{"compound": "cubic InAuCs2Br6", "space_group": "Fm-3m, no. 225", "system": "on the lattice of Cs2AgInBr6", "method": "HSE06+D3(BJ)", "calculated bandgap energy [eV]": 0.00}
{"compound": "trigonal WTaS2Se2", "space_group": "P3m1, no. 156", "method": "PBE+D3(BJ)", "unit-cell edge length a [angstrom]": 3.289, "lattice constant c [angstrom]": 12.34, "crystal density [g/cm³]": 8.428, "nearest-neighbor distance averaged over all atoms [angstrom]": 2.480}
{"compound": "Sn3Ge6Si", "space_group": "R3m", "system": "-1% biaxial strain in the (0001) plane", "method": "DFT (LDA)", "volume [Å³/atom]": 25.4}
{"compound": "SnBiSbTe4", "system": "sheet", "method": "PET-OMat-S (machine-learned potential)", "in-plane ⟨Y2D⟩ [N/m]": 54.48}
{"compound": "orthorhombic ordered Ta0.5Nb0.5As0.5P0.5", "space_group": "Imm2, no. 44", "system": "+0.8% biaxial strain in the (001) plane", "method": "DFT-PBE", "remark": "doubtful", "Fermi velocity averaged over the Fermi surface [10⁵ m/s]": 3.166}
{"compound": "rutile vanadium(IV) oxide", "space_group": "P42/mnm, no. 136", "method": "DFT-r2SCAN", "DOS within ~0.2 eV of EF [states/eV per atom]": 0.451, "electron spin polarization in an energy window around EF [%]": 100, "Hill-averaged shear modulus GH [GPa]": 123.0, "Young's modulus E in the Hill approximation [GPa]": 316.1, "c11 [GPa]": 324.1, "c12 [GPa]": 232.8}
{"compound": "TaSnPtS6", "space_group": "P3m1", "system": "-2% uniaxial strain along [1-100]", "method": "rev-vdW-DF2", "DOS within ~0.2 eV of EF [states/eV per atom]": 0.225, "strain energy Es [meV atom⁻¹]": 3.490, "applied uniaxial stress (σ > 0 for tension) [GPa]": -2.705}
{"compound": "orthorhombic PTaO4", "space_group": "Cmmm, no. 65", "system": "+3% uniaxial strain along [010]", "method": "DFT-PBEsol", "unit-cell edge length a [angstrom]": 6.478, "b [angstrom]": 6.751, "lattice constant c [angstrom]": 2.649, "crystal density [g/cm³]": 7.912, "nearest-neighbor distance averaged over all atoms [angstrom]": 1.785, "shortest O–X distance (X in the first shell) [angstrom]": 1.705}
{"compound": "cubic ZrV", "space_group": "Pm-3m, no. 221", "method": "CHGNet 0.3.0 (machine-learned potential)", "remark": "not the ground state", "Hill-averaged shear modulus GH [GPa]": 24.69, "Young's modulus E in the Hill approximation [GPa]": 69.98, "c11 [GPa]": 175.2, "c12 [GPa]": 123.6, "c44 [GPa]": 23.96, "νH": 0.417}
{"compound": "aluminium nitride", "method": "PBEsol0", "calculated minimum direct band gap [eV]": 6.072, "measured": "band gap = 6.2 eV (wurtzite, 298 K)"}
{"compound": "cubic SnPd2Ag", "space_group": "F-43m, no. 216", "method": "DFT-PBE", "DOS within ~0.2 eV of EF [states/eV per atom]": 0.411, "Fermi velocity averaged over the Fermi surface [10⁵ m/s]": 8.896}
{"compound": "trigonal ordered WSe1.5Te0.5", "space_group": "P-3m1, no. 164", "method": "PET-MAD-S 1.6+D3(BJ) (machine-learned potential)", "volume [Å³/atom]": 21.8}
{"compound": "orthorhombic ZnEuSiSe4", "space_group": "Ama2, no. 40", "system": "+0.5% biaxial strain in the (010) plane", "method": "DFT (LDA)", "net magnetization [μB/atom]": 1.00}
{"compound": "tetragonal lanthanum zinc titanate", "space_group": "P4/mmm, no. 123", "method": "PET-OMat-S (machine-learned potential)", "lowest zone-center optical phonon frequency (negative if imaginary) [1/cm]": -156.0}
{"compound": "orthorhombic NbTa2HfSi4", "space_group": "Pmm2, no. 25", "method": "DFT-PBE", "DOS within ~0.2 eV of EF [states/eV per atom]": 0.430}
{"compound": "hexagonal cadmium(II) telluride", "system": "+2% biaxial strain in the (0001) plane", "method": "DFT-PBE", "unit-cell edge length a [angstrom]": 4.769, "lattice constant c [angstrom]": 7.558, "crystal density [g/cm³]": 5.354, "nearest-neighbor distance averaged over all atoms [angstrom]": 2.877, "shortest Cd–X distance (X in the first shell) [angstrom]": 2.877, "maximum first-shell bond length around cadmium [angstrom]": 2.897, "measured": "unstrained CdTe (wurtzite, P63mc): a = 4.58, c = 7.5 Å, density = 5.9 g/cm³ (300 K)"}
{"compound": "hexagonal ReWTe4", "space_group": "P-6m2, no. 187", "method": "LDA+SOC", "DOS within ~0.2 eV of EF [states/eV per atom]": 0.472}
{"compound": "Mo2S3Se", "space_group": "P3m1", "system": "+2.4% shear strain between [11-20] and [0001]", "method": "DFT (LDA)", "remark": "doubtful", "electron effective mass [m₀]": 0.52}
{"compound": "Fe5Mn3Pt2", "space_group": "R-3m", "method": "DFT-PBE", "net magnetization [μB/atom]": 1.84}
{"compound": "Hf3BC2", "space_group": "I4/mmm", "system": "at 12 GPa", "method": "rev-vdW-DF2", "DOS within ~0.2 eV of EF [states/eV per atom]": 0.261}
{"compound": "ZrTi3Si2Ge2", "space_group": "Pmm2", "system": "at 12 GPa", "method": "DFT (LDA)", "DOS within ~0.2 eV of EF [states/eV per atom]": 0.550}
{"compound": "BaCaHf2O6", "space_group": "I-42m", "method": "DFT-PBE", "remark": "doubtful", "harmonic average of the effective mass of holes over crystal directions [m₀]": 1.343}
{"compound": "trigonal Zn6S3SeTe2", "space_group": "P3m1, no. 156", "system": "-0.8% biaxial strain in the (0001) plane", "method": "Stillinger-Weber (force field)", "volume [Å³/atom]": 23.2}
{"compound": "trigonal Al3PAs2", "space_group": "P3m1, no. 156", "method": "revPBE", "calculated bandgap energy [eV]": 1.48}
{"compound": "Ti3GeO8", "space_group": "Cm", "system": "+3% biaxial strain in the (100) plane", "method": "GFN1-xTB (tight binding)", "remark": "doubtful: it relaxed to a cell whose proportions differ from the given one's by over 8%", "calculated bandgap energy [eV]": 1.87}
{"compound": "Mg2H2O3", "system": "sheet, +1.5% biaxial strain in its plane", "method": "PET-OMat-S+D3(BJ) (machine-learned potential)", "lowest zone-center optical phonon frequency (negative if imaginary) [1/cm]": 136.8}
{"compound": "tetragonal MnPbSe2", "space_group": "I41/amd, no. 141", "method": "DFT-PBE", "remark": "doubtful: the gap is so narrow that the bands may be inverted", "electron effective mass [m₀]": 0.19}
{"compound": "orthorhombic NbPb2ScO6", "space_group": "Amm2, no. 38", "system": "-2% biaxial strain in the (001) plane", "method": "DFT-PBEsol", "remark": "doubtful", "shortest Pb–X distance (X in the first shell) [angstrom]": 2.408}
{"compound": "rhombohedral ordered In0.2Ga0.6Al0.2P", "space_group": "R3m, no. 160", "method": "DFT-PBEsol", "aggregate shear-wave velocity VS [km/s]": 3.395, "Debye temperature ΘD from the average sound velocity [K]": 406.1}
{"compound": "tetragonal Al2CuCo2", "space_group": "I4/mmm, no. 139", "method": "DFT-PBEsol", "remark": "doubtful: it includes the strain energy of another functional's geometry", "heat of formation [eV/atom]": -0.22}
{"compound": "trigonal Cu3TaTi2", "space_group": "P3m1, no. 156", "method": "DFT (LDA)", "unit-cell edge length a [angstrom]": 2.694, "lattice constant c [angstrom]": 13.20, "crystal density [g/cm³]": 9.354, "nearest-neighbor distance averaged over all atoms [angstrom]": 2.614}
{"compound": "orthorhombic PtNa2O3", "space_group": "Fddd, no. 70", "system": "-3% biaxial strain in the (001) plane, other dimensions held", "method": "WC", "harmonic average of the effective mass of holes over crystal directions [m₀]": 1.928}